Calculated properties

1. fcc Pt(100) on a Ruddlesden-Popper Ba₂ZrS₄(001) substrate: r2SCAN+rVV10 (remark: this method failed a lab check: work of separation) work of separation 1.82 J/m²
2. fcc Au(100) deposited on orthorhombic Zn₂SnO₄(010) [spinel (110)]: r2SCAN+rVV10 with HSE06 band edges (remark: this method failed a lab check: a barrier's change between two metals on one substrate) electron barrier 0.868 eV, hole barrier 1.95 eV
3. hexagonal Re(101̄0) deposited on cubic SrS(100), fit 2: r2SCAN+rVV10 with HSE06 band edges (remark: this method failed a lab check: a barrier's change between two metals on one substrate) electron barrier 0.596 eV, hole barrier 2.82 eV
4. TaW gate electrode on Al₂O₃: r2SCAN with HSE06 band edges (remark: a learned potential made the glass; doubtful) hole barrier 4.62 eV
5. tetragonal Cs₂HgO₂(101) on an orthorhombic SrHfO₃(010) substrate: r2SCAN+rVV10 work of separation 1.07 J/m², shortest distance across 2.12 Å, interface dipole -3.08 eV
6. orthorhombic La₄O₄Se₃(110)/rhombohedral RbErS₂(101̄1) stack: r2SCAN+rVV10 with HSE06 band edges (remark: 4f levels left out) valence offset (film less substrate) 0.467 eV, conduction offset (film less substrate) -0.467 eV
7. Fm-3m Cu(111) on Cmc21 Mg2PN3(100): r2SCAN+rVV10 with HSE06 band edges (remark: this method failed a lab check: a barrier's change between two metals on one substrate) electron barrier 3.36 eV, hole barrier 1.79 eV
8. Pm-3m TlBr(110) on Pnma SrTa2O6(100): r2SCAN+rVV10 with HSE06 band edges valence offset (film less substrate) 2.04 eV, conduction offset (film less substrate) -0.915 eV